Calculated properties

1. gaseous WO2(OMe)⁺, singlet, cation of: methoxodioxotungsten: ωB97X-D3(BJ) Hirshfeld atomic charge of W 1.30 e, Hirshfeld atomic charge of each terminal O bound to the W centre -0.22 e, net Hirshfeld charge on the methoxide ligand 0.14 e
2. gaseous WO2Et2⁻, doublet, anion of: diethyldioxotungsten: ωB97X-D3(BJ) Hirshfeld atomic charge of W 0.52 e, partial charge per O atom (Hirshfeld) -0.49 e, Hirshfeld charge of each ethyl fragment -0.27 e, Hirshfeld Nα − Nβ for the W atom 0.81, Hirshfeld spin population per O atom 0.01, Hirshfeld spin population on each ethyl ligand 0.08
3. gaseous W(NtBu)2(NMe2)2⁻, doublet, anion of: bis(tert-butylimido)bis(dimethylamido)tungsten (BTBMW): ωB97X-D3(BJ) Hirshfeld atomic charge of W 0.56 e, Hirshfeld charge on each tert-butylimido ligand -0.45 e, Hirshfeld group charge per coordinated dimethylamide -0.33 e, Hirshfeld Nα − Nβ for the W atom 0.77, Hirshfeld spin population on each tert-butylimido ligand 0.02, ρ_spin(Hirshfeld) per NMe₂ ligand 0.10
4. gaseous WSCl2, name: dichlorosulfidotungsten: ωB97X-D3(BJ) (remark: a ground state's spin is unsure) Hirshfeld atomic charge of W 0.44 e, Hirshfeld atomic charge of S -0.15 e, partial charge per Cl atom (Hirshfeld) -0.14 e, Hirshfeld Nα − Nβ for the W atom 1.91, Hirshfeld Nα − Nβ for the S atom -0.10, Hirshfeld spin population per Cl atom 0.10
5. gaseous WH5⁻, triplet, anion of: tungsten pentahydride: ωB97X-D3(BJ) Hirshfeld atomic charge of W -0.01 e, lowest H Hirshfeld atomic charge -0.26 e, most positive stockholder (Hirshfeld) charge of any H atom -0.17 e, Hirshfeld Nα − Nβ for the W atom 1.87, least positive Hirshfeld spin population of any hydrogen atom 0.02, highest Hirshfeld-partitioned spin population at a single H center 0.03
6. gaseous WF5(OSiMe3), name: pentafluoro(trimethylsiloxo)tungsten: ωB97X-D3(BJ) Hirshfeld atomic charge of W 0.95 e, partial charge per F atom (Hirshfeld) -0.19 e, Hirshfeld charge on the trimethylsiloxo ligand 0.03 e
7. gaseous WO2(NH2)2⁺, doublet, cation of: diamidodioxotungsten: ωB97X-D3(BJ) Hirshfeld atomic charge of W 0.94 e, partial charge per O atom (Hirshfeld) -0.27 e, min. Hirshfeld charge, single NH2 ligand 0.14 e, highest Hirshfeld charge on an NH2 ligand 0.45 e, Hirshfeld Nα − Nβ for the W atom -0.05, Hirshfeld spin population per O atom 0.02
8. gaseous W(C6H6)(CO)3, name: (benzene)tricarbonyltungsten: ωB97X-D3(BJ) Hirshfeld atomic charge of W 0.07 e, Hirshfeld charge on the benzene ligand 0.22 e, Hirshfeld charge on each CO ligand -0.10 e